Relaxed structures from a DFT study of C on Al's site at the threading edge (a-type) dislocation in AlN (P63mc)

They can include metastable forms and reference structures, such as a clean host or a free molecule. Learned potentials proposed many of the starting structures, and made any amorphous part.

The defect in the perfect supercell (Al335CN336, net moment 1 μB), relaxed in r2SCAN:
672
Lattice="17.088 -18.8346 0 20.1949 18.8346 0 0 0 9.9566" pbc="T T T"
N 15.546 -14.363 1.87
N 18.628 -14.363 1.87
N 21.738 -14.356 1.886
N 10.878 -11.662 1.884
N 13.986 -11.668 1.879
N 17.087 -11.666 1.885
N 20.188 -11.669 1.879
N 23.296 -11.663 1.884
N 9.322 -8.969 1.884
N 12.43 -8.974 1.883
N 15.535 -8.974 1.884
N 18.639 -8.974 1.884
N 21.743 -8.975 1.883
N 24.852 -8.971 1.884
N 7.766 -6.276 1.884
N 10.874 -6.28 1.884
N 13.981 -6.281 1.884
N 17.087 -6.282 1.884
N 20.193 -6.282 1.884
N 23.299 -6.281 1.884
N 26.408 -6.278 1.884
N 29.516 -6.275 1.884
N 6.21 -3.584 1.883
N 9.318 -3.587 1.884
N 12.426 -3.589 1.884
N 15.533 -3.59 1.884
N 18.64 -3.59 1.884
N 21.747 -3.589 1.884
N 24.855 -3.588 1.884
N 27.964 -3.586 1.884
N 31.072 -3.583 1.883
N 1.548 -0.879 1.87
N 4.654 -0.894 1.885
N 7.761 -0.896 1.884
N 10.87 -0.898 1.884
N 13.978 -0.898 1.884
N 17.086 -0.898 1.884
N 20.194 -0.898 1.884
N 23.302 -0.898 1.884
N 26.411 -0.897 1.884
N 29.52 -0.896 1.883
N 32.627 -0.893 1.885
N 35.734 -0.879 1.87
N 3.089 1.789 1.87
N 6.202 1.793 1.879
N 9.313 1.793 1.883
N 12.423 1.793 1.884
N 15.532 1.793 1.884
N 18.641 1.793 1.884
N 21.749 1.793 1.884
N 24.858 1.793 1.884
N 27.968 1.793 1.883
N 31.079 1.793 1.879
N 34.193 1.79 1.87
N 7.761 4.482 1.884
N 10.87 4.484 1.884
N 13.979 4.485 1.884
N 17.087 4.485 1.884
N 20.195 4.485 1.884
N 23.303 4.485 1.884
N 26.411 4.484 1.884
N 29.52 4.483 1.884
N 32.631 4.48 1.886
N 9.317 7.174 1.884
N 12.426 7.176 1.884
N 15.533 7.177 1.884
N 18.641 7.177 1.884
N 21.748 7.177 1.884
N 24.856 7.176 1.884
N 27.964 7.175 1.884
N 10.873 9.867 1.884
N 13.981 9.869 1.884
N 17.088 9.87 1.884
N 20.195 9.87 1.884
N 23.301 9.869 1.884
N 26.408 9.869 1.884
N 15.536 12.563 1.883
N 18.642 12.563 1.884
N 21.747 12.563 1.884
N 24.853 12.563 1.883
N 17.092 15.258 1.879
N 20.194 15.259 1.886
N 23.297 15.257 1.879
N 17.087 -17.041 2.325
Al 13.995 -15.255 2.473
Al 17.087 -15.252 2.516
Al 20.179 -15.256 2.473
Al 12.432 -12.561 2.473
Al 15.536 -12.57 2.468
Al 18.637 -12.57 2.468
Al 21.742 -12.561 2.473
Al 10.875 -9.868 2.473
Al 13.983 -9.874 2.471
Al 17.087 -9.873 2.474
Al 20.191 -9.874 2.471
Al 23.299 -9.869 2.473
Al 26.407 -9.866 2.473
Al 9.319 -7.175 2.473
Al 12.427 -7.179 2.472
Al 15.534 -7.18 2.473
Al 18.64 -7.18 2.473
Al 21.746 -7.18 2.472
Al 24.854 -7.176 2.473
Al 27.962 -7.174 2.473
Al 4.655 -4.478 2.471
Al 7.763 -4.482 2.473
Al 10.872 -4.486 2.473
Al 13.979 -4.487 2.473
Al 17.087 -4.487 2.473
Al 20.194 -4.487 2.473
Al 23.301 -4.486 2.473
Al 26.41 -4.484 2.473
Al 29.518 -4.481 2.473
Al 3.096 -1.784 2.468
Al 6.207 -1.791 2.474
Al 9.316 -1.793 2.473
Al 12.424 -1.795 2.473
Al 15.532 -1.795 2.473
Al 18.64 -1.795 2.473
Al 21.748 -1.795 2.473
Al 24.857 -1.794 2.473
Al 27.966 -1.792 2.473
Al 31.074 -1.79 2.474
Al 34.185 -1.784 2.468
Al 1.548 0.9 2.516
Al 4.646 0.901 2.468
Al 7.758 0.898 2.471
Al 10.868 0.897 2.472
Al 13.978 0.896 2.473
Al 17.086 0.896 2.473
Al 20.195 0.896 2.473
Al 23.303 0.897 2.473
Al 26.413 0.897 2.472
Al 29.524 0.899 2.471
Al 32.635 0.901 2.468
Al 35.733 0.9 2.516
Al 6.206 3.585 2.473
Al 9.316 3.587 2.473
Al 12.424 3.587 2.473
Al 15.533 3.588 2.473
Al 18.641 3.588 2.473
Al 21.749 3.588 2.473
Al 24.857 3.588 2.473
Al 27.966 3.587 2.473
Al 31.075 3.586 2.473
Al 7.763 6.277 2.473
Al 10.872 6.278 2.473
Al 13.98 6.279 2.473
Al 17.087 6.279 2.473
Al 20.195 6.279 2.473
Al 23.302 6.279 2.473
Al 26.41 6.279 2.473
Al 29.518 6.277 2.472
Al 12.427 8.971 2.473
Al 15.534 8.971 2.473
Al 18.641 8.972 2.473
Al 21.748 8.972 2.473
Al 24.855 8.971 2.473
Al 27.962 8.97 2.472
Al 13.983 11.664 2.472
Al 17.089 11.664 2.473
Al 20.194 11.664 2.472
Al 23.3 11.664 2.472
Al 26.406 11.663 2.472
Al 15.539 14.358 2.471
Al 18.642 14.358 2.473
Al 21.746 14.358 2.473
Al 20.194 17.058 2.473
N 13.982 -15.248 4.373
N 17.087 -15.166 4.413
N 20.192 -15.248 4.373
N 12.427 -12.556 4.373
N 21.747 -12.556 4.373
N 15.526 -12.549 4.369
N 18.648 -12.549 4.369
N 10.873 -9.866 4.373
N 13.979 -9.867 4.372
N 17.087 -9.868 4.373
N 20.195 -9.867 4.372
N 23.301 -9.867 4.373
N 26.408 -9.866 4.373
N 9.319 -7.175 4.373
N 12.426 -7.177 4.373
N 15.533 -7.178 4.373
N 18.64 -7.178 4.373
N 21.747 -7.177 4.373
N 24.855 -7.176 4.373
N 27.963 -7.174 4.373
N 4.658 -4.484 4.372
N 7.764 -4.483 4.373
N 10.872 -4.485 4.373
N 13.979 -4.486 4.373
N 17.087 -4.487 4.373
N 20.194 -4.486 4.373
N 23.302 -4.486 4.373
N 26.41 -4.484 4.373
N 29.517 -4.483 4.373
N 3.109 -1.803 4.369
N 6.211 -1.793 4.373
N 9.317 -1.793 4.373
N 12.425 -1.794 4.373
N 15.533 -1.795 4.373
N 18.64 -1.795 4.373
N 21.748 -1.795 4.373
N 24.856 -1.794 4.373
N 27.964 -1.793 4.373
N 31.071 -1.792 4.373
N 34.173 -1.803 4.369
N 1.623 0.857 4.413
N 4.669 0.9 4.369
N 7.766 0.898 4.372
N 10.871 0.897 4.373
N 13.979 0.897 4.373
N 17.087 0.896 4.373
N 20.195 0.896 4.373
N 23.303 0.897 4.373
N 26.41 0.897 4.373
N 29.516 0.898 4.372
N 32.612 0.9 4.369
N 35.658 0.857 4.413
N 6.213 3.587 4.373
N 9.318 3.587 4.373
N 12.426 3.587 4.373
N 15.533 3.588 4.373
N 18.641 3.588 4.373
N 21.748 3.588 4.373
N 24.856 3.588 4.373
N 27.963 3.588 4.373
N 31.069 3.587 4.373
N 7.766 6.278 4.373
N 10.873 6.278 4.373
N 13.98 6.279 4.373
N 17.087 6.279 4.373
N 20.194 6.279 4.373
N 23.302 6.279 4.373
N 26.409 6.279 4.373
N 29.515 6.278 4.373
N 12.427 8.97 4.373
N 15.534 8.97 4.373
N 18.641 8.97 4.373
N 21.748 8.97 4.373
N 24.855 8.97 4.373
N 27.961 8.97 4.373
N 13.982 11.661 4.373
N 17.088 11.661 4.373
N 20.194 11.661 4.373
N 23.301 11.661 4.373
N 26.407 11.661 4.373
N 15.535 14.351 4.372
N 18.64 14.351 4.373
N 21.748 14.351 4.373
N 20.194 17.043 4.373
Al 17.087 -17.041 4.735
Al 21.746 -14.351 4.959
Al 15.528 -14.337 4.971
Al 18.646 -14.337 4.971
Al 10.874 -11.66 4.962
Al 13.98 -11.659 4.963
Al 17.087 -11.665 4.957
Al 20.194 -11.659 4.963
Al 23.3 -11.661 4.962
Al 9.32 -8.969 4.962
Al 12.427 -8.97 4.962
Al 15.534 -8.972 4.962
Al 18.64 -8.972 4.962
Al 21.747 -8.971 4.962
Al 24.854 -8.969 4.962
Al 7.766 -6.277 4.962
Al 10.873 -6.279 4.962
Al 13.98 -6.28 4.962
Al 17.087 -6.281 4.962
Al 20.193 -6.281 4.962
Al 23.301 -6.28 4.962
Al 26.408 -6.278 4.962
Al 29.516 -6.276 4.962
Al 6.211 -3.586 4.962
Al 9.318 -3.587 4.962
Al 12.426 -3.589 4.962
Al 15.533 -3.589 4.962
Al 18.64 -3.589 4.962
Al 21.748 -3.589 4.962
Al 24.855 -3.588 4.962
Al 27.963 -3.586 4.962
Al 31.071 -3.585 4.962
Al 1.562 -0.908 4.971
Al 4.655 -0.894 4.957
Al 7.763 -0.896 4.962
Al 10.871 -0.897 4.962
Al 13.979 -0.898 4.962
Al 17.087 -0.898 4.962
Al 20.194 -0.898 4.962
Al 23.302 -0.897 4.962
Al 26.41 -0.897 4.962
Al 29.518 -0.895 4.962
Al 32.626 -0.894 4.957
Al 35.72 -0.908 4.971
Al 3.121 1.792 4.971
Al 6.214 1.793 4.963
Al 9.318 1.793 4.962
Al 12.425 1.793 4.962
Al 15.533 1.793 4.962
Al 18.641 1.793 4.962
Al 21.749 1.793 4.962
Al 24.856 1.794 4.962
Al 27.964 1.794 4.962
Al 31.068 1.794 4.963
Al 34.161 1.792 4.971
Al 7.765 4.484 4.962
Al 10.872 4.484 4.962
Al 13.979 4.485 4.962
Al 17.087 4.485 4.962
Al 20.195 4.485 4.962
Al 23.302 4.485 4.962
Al 26.41 4.485 4.962
Al 29.516 4.485 4.962
Al 32.623 4.484 4.959
Al 9.319 7.175 4.962
Al 12.426 7.176 4.962
Al 15.534 7.176 4.962
Al 18.641 7.176 4.962
Al 21.748 7.176 4.962
Al 24.855 7.176 4.962
Al 27.962 7.176 4.962
Al 10.873 9.867 4.962
Al 13.981 9.868 4.962
Al 17.088 9.868 4.962
Al 20.194 9.868 4.962
Al 23.301 9.868 4.962
Al 26.408 9.867 4.962
Al 15.535 12.559 4.962
Al 18.641 12.559 4.962
Al 21.747 12.559 4.962
Al 24.854 12.558 4.962
Al 17.087 15.247 4.963
Al 20.194 15.249 4.959
Al 23.302 15.247 4.963
N 17.087 -17.041 6.695
N 15.531 -14.355 6.871
N 18.644 -14.355 6.871
N 21.746 -14.351 6.86
N 10.876 -11.661 6.862
N 13.987 -11.667 6.867
N 17.087 -11.668 6.86
N 20.187 -11.668 6.867
N 23.298 -11.662 6.862
N 9.321 -8.969 6.862
N 12.43 -8.973 6.863
N 15.535 -8.974 6.862
N 18.639 -8.974 6.862
N 21.744 -8.974 6.863
N 24.853 -8.97 6.862
N 7.766 -6.276 6.862
N 10.874 -6.28 6.863
N 13.981 -6.281 6.862
N 17.087 -6.282 6.862
N 20.193 -6.282 6.862
N 23.299 -6.281 6.863
N 26.408 -6.278 6.862
N 29.516 -6.275 6.862
N 6.21 -3.584 6.862
N 9.318 -3.587 6.863
N 12.426 -3.589 6.862
N 15.533 -3.589 6.862
N 18.64 -3.59 6.862
N 21.747 -3.589 6.862
N 24.855 -3.588 6.862
N 27.964 -3.586 6.862
N 31.072 -3.583 6.862
N 1.547 -0.897 6.871
N 4.652 -0.893 6.86
N 7.761 -0.896 6.862
N 10.87 -0.898 6.862
N 13.978 -0.898 6.862
N 17.086 -0.898 6.862
N 20.194 -0.898 6.862
N 23.302 -0.898 6.862
N 26.411 -0.897 6.862
N 29.52 -0.895 6.862
N 32.629 -0.892 6.86
N 35.735 -0.897 6.871
N 3.103 1.799 6.871
N 6.203 1.792 6.867
N 9.314 1.793 6.864
N 12.423 1.793 6.863
N 15.532 1.793 6.862
N 18.641 1.793 6.862
N 21.749 1.793 6.862
N 24.858 1.793 6.863
N 27.968 1.793 6.863
N 31.078 1.792 6.867
N 34.178 1.8 6.871
N 7.763 4.483 6.862
N 10.871 4.484 6.862
N 13.979 4.485 6.862
N 17.087 4.485 6.862
N 20.195 4.485 6.862
N 23.303 4.485 6.862
N 26.411 4.484 6.862
N 29.518 4.484 6.862
N 32.623 4.484 6.86
N 9.318 7.175 6.862
N 12.426 7.176 6.862
N 15.533 7.177 6.862
N 18.641 7.177 6.862
N 21.748 7.177 6.862
N 24.856 7.176 6.862
N 27.963 7.176 6.862
N 10.873 9.867 6.862
N 13.981 9.869 6.863
N 17.088 9.869 6.862
N 20.195 9.869 6.862
N 23.301 9.869 6.862
N 26.408 9.868 6.863
N 15.536 12.563 6.863
N 18.641 12.561 6.862
N 21.748 12.561 6.862
N 24.853 12.562 6.863
N 20.194 15.25 6.86
N 17.091 15.257 6.867
N 23.298 15.257 6.867
Al 17.087 -15.304 7.346
Al 1.503 0.926 7.346
Al 35.778 0.926 7.346
Al 17.087 -9.876 7.45
Al 6.205 -1.789 7.45
Al 31.077 -1.789 7.449
Al 13.979 -15.246 7.451
Al 20.195 -15.246 7.451
Al 12.429 -12.559 7.451
Al 15.541 -12.571 7.454
Al 18.633 -12.571 7.454
Al 21.745 -12.56 7.451
Al 10.875 -9.867 7.451
Al 13.984 -9.873 7.452
Al 20.19 -9.874 7.452
Al 23.299 -9.868 7.452
Al 26.407 -9.866 7.451
Al 9.319 -7.175 7.451
Al 12.428 -7.179 7.452
Al 15.534 -7.18 7.451
Al 18.639 -7.18 7.451
Al 21.746 -7.179 7.452
Al 24.854 -7.176 7.451
Al 27.963 -7.173 7.451
Al 4.655 -4.477 7.452
Al 7.763 -4.482 7.451
Al 10.872 -4.485 7.451
Al 13.979 -4.487 7.451
Al 17.087 -4.487 7.451
Al 20.194 -4.487 7.451
Al 23.301 -4.486 7.451
Al 26.41 -4.484 7.451
Al 29.519 -4.481 7.451
Al 3.097 -1.78 7.454
Al 9.315 -1.793 7.451
Al 12.424 -1.795 7.451
Al 15.532 -1.795 7.451
Al 18.64 -1.795 7.451
Al 21.748 -1.795 7.451
Al 24.857 -1.794 7.451
Al 27.966 -1.792 7.451
Al 34.184 -1.78 7.454
Al 4.643 0.898 7.454
Al 7.758 0.897 7.452
Al 10.868 0.897 7.452
Al 13.978 0.896 7.451
Al 17.086 0.896 7.451
Al 20.195 0.896 7.451
Al 23.303 0.896 7.451
Al 26.413 0.897 7.452
Al 29.524 0.898 7.452
Al 32.638 0.899 7.454
Al 6.209 3.587 7.451
Al 9.317 3.587 7.452
Al 12.425 3.587 7.451
Al 15.533 3.588 7.451
Al 18.641 3.588 7.451
Al 21.749 3.588 7.451
Al 24.857 3.588 7.451
Al 27.965 3.588 7.451
Al 31.072 3.588 7.451
Al 7.764 6.277 7.452
Al 10.872 6.278 7.451
Al 13.98 6.279 7.451
Al 17.087 6.279 7.451
Al 20.195 6.279 7.451
Al 23.302 6.279 7.451
Al 26.41 6.279 7.451
Al 29.517 6.278 7.452
Al 12.427 8.971 7.451
Al 15.534 8.971 7.451
Al 18.641 8.971 7.451
Al 21.748 8.971 7.451
Al 24.855 8.971 7.451
Al 27.962 8.97 7.452
Al 13.983 11.664 7.452
Al 17.088 11.663 7.451
Al 20.194 11.663 7.452
Al 23.3 11.663 7.451
Al 26.406 11.663 7.452
Al 15.539 14.358 7.452
Al 18.642 14.355 7.451
Al 21.746 14.355 7.451
Al 20.194 17.04 7.451
N 17.087 -15.555 9.303
N 13.984 -15.249 9.346
N 20.19 -15.249 9.346
N 1.287 1.05 9.303
N 35.995 1.051 9.303
N 20.194 17.046 9.346
N 12.433 -12.564 9.351
N 15.561 -12.625 9.354
N 18.613 -12.625 9.354
N 21.741 -12.565 9.351
N 10.876 -9.869 9.351
N 13.99 -9.889 9.352
N 17.087 -9.89 9.351
N 20.184 -9.889 9.352
N 23.298 -9.87 9.351
N 26.407 -9.866 9.351
N 9.318 -7.175 9.351
N 12.429 -7.183 9.352
N 15.534 -7.185 9.352
N 18.639 -7.186 9.352
N 21.744 -7.184 9.352
N 24.854 -7.177 9.351
N 27.964 -7.173 9.351
N 4.645 -4.464 9.352
N 7.759 -4.479 9.351
N 10.871 -4.486 9.352
N 13.979 -4.488 9.351
N 17.086 -4.489 9.351
N 20.194 -4.489 9.351
N 23.301 -4.488 9.351
N 26.411 -4.483 9.351
N 29.523 -4.478 9.351
N 6.192 -1.782 9.351
N 9.311 -1.792 9.352
N 12.422 -1.795 9.351
N 15.532 -1.796 9.351
N 18.64 -1.796 9.351
N 21.749 -1.795 9.351
N 24.859 -1.794 9.351
N 27.971 -1.79 9.351
N 31.089 -1.781 9.351
N 3.06 -1.736 9.354
N 34.221 -1.735 9.354
N 4.586 0.908 9.354
N 7.741 0.899 9.352
N 10.863 0.897 9.352
N 13.976 0.896 9.352
N 17.086 0.896 9.351
N 20.195 0.896 9.351
N 23.305 0.897 9.351
N 26.418 0.898 9.352
N 29.541 0.9 9.352
N 32.695 0.908 9.354
N 6.202 3.586 9.351
N 9.314 3.587 9.351
N 12.424 3.587 9.351
N 15.532 3.588 9.351
N 18.641 3.588 9.351
N 21.749 3.588 9.351
N 24.858 3.588 9.351
N 27.968 3.587 9.351
N 31.079 3.586 9.351
N 7.762 6.276 9.352
N 10.871 6.278 9.351
N 13.98 6.279 9.351
N 17.087 6.28 9.351
N 20.195 6.28 9.351
N 23.302 6.279 9.351
N 26.41 6.279 9.351
N 29.519 6.277 9.351
N 12.428 8.972 9.351
N 15.535 8.972 9.351
N 18.641 8.972 9.351
N 21.748 8.972 9.351
N 24.855 8.972 9.351
N 27.961 8.971 9.351
N 13.986 11.668 9.352
N 17.089 11.666 9.351
N 20.194 11.666 9.351
N 23.299 11.666 9.351
N 26.403 11.667 9.352
N 15.549 14.371 9.352
N 18.645 14.361 9.351
N 21.744 14.361 9.351
C 17.087 -17.041 9.559
Al 15.556 -14.44 9.939
Al 18.618 -14.44 9.939
Al 21.74 -14.355 9.945
Al 10.88 -11.663 9.94
Al 13.998 -11.691 9.938
Al 17.087 -11.687 9.946
Al 20.176 -11.691 9.938
Al 23.294 -11.664 9.94
Al 9.322 -8.969 9.94
Al 12.434 -8.98 9.94
Al 15.537 -8.981 9.941
Al 18.636 -8.982 9.941
Al 21.74 -8.981 9.94
Al 24.852 -8.971 9.94
Al 7.764 -6.275 9.94
Al 10.874 -6.282 9.94
Al 13.981 -6.284 9.94
Al 17.087 -6.284 9.94
Al 20.192 -6.284 9.94
Al 23.299 -6.283 9.94
Al 26.408 -6.278 9.94
Al 29.518 -6.273 9.94
Al 6.205 -3.578 9.941
Al 9.316 -3.587 9.94
Al 12.425 -3.589 9.94
Al 15.533 -3.59 9.94
Al 18.64 -3.591 9.94
Al 21.747 -3.59 9.94
Al 24.856 -3.589 9.94
Al 27.966 -3.585 9.94
Al 31.077 -3.578 9.941
Al 4.636 -0.883 9.946
Al 7.754 -0.895 9.941
Al 10.867 -0.897 9.94
Al 13.977 -0.898 9.94
Al 17.086 -0.898 9.94
Al 20.195 -0.898 9.94
Al 23.303 -0.898 9.94
Al 26.414 -0.897 9.94
Al 29.528 -0.894 9.941
Al 32.646 -0.883 9.946
Al 1.487 -0.833 9.939
Al 35.795 -0.832 9.939
Al 3.017 1.819 9.94
Al 6.177 1.794 9.938
Al 9.305 1.793 9.94
Al 12.421 1.793 9.94
Al 15.531 1.793 9.94
Al 18.641 1.793 9.94
Al 21.75 1.793 9.94
Al 24.861 1.793 9.94
Al 27.976 1.793 9.94
Al 31.105 1.795 9.938
Al 34.264 1.819 9.939
Al 7.759 4.481 9.94
Al 10.869 4.484 9.94
Al 13.978 4.485 9.94
Al 17.087 4.485 9.94
Al 20.195 4.485 9.94
Al 23.303 4.485 9.94
Al 26.412 4.484 9.94
Al 29.522 4.482 9.94
Al 32.63 4.48 9.945
Al 9.317 7.174 9.94
Al 12.426 7.177 9.94
Al 15.533 7.177 9.94
Al 18.641 7.178 9.94
Al 21.748 7.177 9.94
Al 24.856 7.177 9.94
Al 27.964 7.175 9.94
Al 10.873 9.867 9.94
Al 13.982 9.871 9.94
Al 17.088 9.871 9.94
Al 20.195 9.871 9.94
Al 23.301 9.87 9.94
Al 26.407 9.87 9.94
Al 15.54 12.57 9.94
Al 18.641 12.565 9.94
Al 21.747 12.565 9.94
Al 24.849 12.569 9.94
Al 17.106 15.279 9.938
Al 20.194 15.257 9.945
Al 23.283 15.278 9.938
